Calculated properties

We ran r2SCAN meta-GGA on SnSi3(100) (space group C2/m) (H-passivated thin film, t = 13.2 Å) and found that its theoretical smallest direct gap is 1.117 eV.